Calculated properties

monoclinic HfO2 (P21/c), N on O's site next to interstitial Cu, charge +2, on the O site with 3 Hf at 2.04 to 2.14 Å
functional: DFT-r2SCAN
O Bader charge averaged over 2 atoms located 2.1 Å from the center of the defect: -1.19 e
QTAIM charge of a single Hf atom 2.2 Å away from the defect centre: 2.58 e
QTAIM charge of a single Hf atom 2.4 Å away from the defect centre: 2.64 e
QTAIM charge of a single Hf atom 2.6 Å away from the defect centre: 2.63 e
O Bader charge averaged over 2 atoms located 2.7 Å from the center of the defect: -1.35 e
QTAIM charge of a single O atom 2.8 Å away from the defect centre: -1.24 e

bimolecular oxidative-addition reaction between Ru(CO)3(g) and H2S(g) producing RuH(SH)(CO)3(g)
functional: r2SCAN-D4//ωB97X-D3(BJ)
remark: the same calculation in ωB97M-V missed its lab check on transition metals' reaction enthalpies
ΔH_rxn at 298 K: -201.4 kJ/mol

Ga2O3 (amorphous), O atom (bonded to 3 Ga; 2.86 Å from the defect) at an O vacancy with one H 2.3 Å away (charge -1; as H on metal; the missing O was bonded to 3 Ga; the metals nearest to the vacant site are Ga at 1.0 Å, Ga at 1.7 Å, Ga at 3.0 Å, Ga at 3.5 Å and Ga at 3.6 Å)
functional: HSE06 on r2SCAN geometries
remark: such values missed their lab check; a learned potential made the glass; metals trap two of the electrons; includes a lasting rearrangement of the glass
nuclear quadrupole coupling constant C_Q of ¹⁷O: 5.33 MHz

cubic AuAl2 (gold dialuminide) (Fm-3m), free-standing (110) slab, 0.42 nm thick,, 2-atomic-layer film with current flowing along [1-10] at 300 K
functional: RPBE on rescaled r2SCAN geometries
remark: not checked against measurements
width-normalised ballistic conductance for a chemical potential shift of -0.2 eV: 3.77 G₀/nm
width-normalised ballistic conductance for a chemical potential shift of -0.1 eV: 3.53 G₀/nm
width-normalised ballistic conductance for a chemical potential shift of +0.1 eV: 3.13 G₀/nm
width-normalised ballistic conductance for a chemical potential shift of +0.2 eV: 3.56 G₀/nm

a-In-Ga-O (cation ratio In:Ga = 3:1), In atom (bonded to 6 O at 2.14 to 2.27 Å), sample 5, generated by quenching, no defect introduced
functional: DFT-r2SCAN
remark: such values missed their lab check, which had only other elements; a learned potential made the glass
indium-115 quadrupolar coupling C_Q: 127 MHz
quadrupolar asymmetry parameter η_Q: 0.77

zinc-blende GeSi (F-43m), Re on Ge's site, ordered model, charge -1
functional: PBEsol (partly with r2SCAN force constants) + T-matrix
remark: not checked against measurements; the real, disordered material conducts heat much less well
lowest phonon scattering resonance frequency (sharp or broad) from phase-shift analysis: 2.2 THz

outward diffusion of F at the stepped Ir(211) surface, the most weakly bound atom of an adsorbed layer of 5.5 F atoms/nm² (4 per cell), with the others left on the surface, from its most stable site up to 2.15 Å deep to that on the surface
functional: r2SCAN+rVV10 on rescaled rev-vdW-DF2 geometries
remark: not checked against measurements; a host atom moved far off its site; metastable, as a structure with a displaced host atom lies lower; the saddle leads to a state with a displaced host atom
overall activation energy (no ZPE): 0.06 eV

wurtzite aluminium nitride, aluminum-site hafnium adjacent to aluminum-site hafnium, charge +1, spin 1/2, about Cs symmetry, nucleus: Al with 4 N at 1.88 to 1.89 Å, 3.19 Å from the atom with the most spin, mean of 2 alike
functional: r2SCAN on HSE06 geometries
remark: the isotropic part lacks core polarization
isotropic hyperfine parameter a for ²⁷Al: 14.8 MHz
²⁷Al anisotropic hyperfine constant b (A∥ = a + 2b): 0.86 MHz

cubic gallium monophosphide, gallium-site mercury, μ_tot(q = 0) = 1 μB, μ_tot(q = -1) = 0 μB
functional: DD-r2SCAN
remark: depends on the cell's size
acceptor level (-/0) above E_v: 0.25 eV
acceptor level (-/0) below E_c: 2.11 eV

Ir(Me-amd)(CO)2 + Si2H6 → Ir(Me-amd)(SiH3)2(CO)2 oxidative addition in the gas phase, Me-amd: N,N'-dimethylacetamidinate
functional: ωB97X-D3(BJ)
Hirshfeld atomic charge q(Ir) in the product: 0.08 e

Q³ α-cristobalite SiO2(101) surface (4.9 SiOH nm⁻²), band of the bend of OH bonded to Si (mixed with the Si-O stretch of OH bonded to Si; motion of the slab's own bonds; the 3rd highest in wavenumber of 3 such; 3 modes per cell) at the reacting site after the step O-H* + RuCpEt(CO)2 → O-Ru(C5H5)(CO)2* + C2H6, slab model with a cell area of 1.6 nm²
functional: r2SCAN+rVV10
remark: not checked against measurements; the product may have lower forms
infrared band strength per cell for out-of-plane polarisation: 6.3 km/mol

GaAlAs2 (space group P-4m2) with 6.25% of the As atoms replaced by Se (1.4×10²¹ cm⁻³), neutral dopants arranged periodically in an ordered alloy, fixed undoped r2SCAN cell, without spin-orbit interaction
functional: HSE06 on r2SCAN geometries
remark: not checked against measurements
position of the Γ conduction-band minimum relative to E_c before doping: 0.049 eV
change from undoped to doped in the band-edge-referenced energy of the conduction valley at k = 0: -0.084 eV
E_C at 0.94 of ΓM minus E_CBM (undoped host): 0.254 eV
doping-induced change in the energy of the conduction valley at 0.94 of the way along Γ→M relative to the CBM: 0.023 eV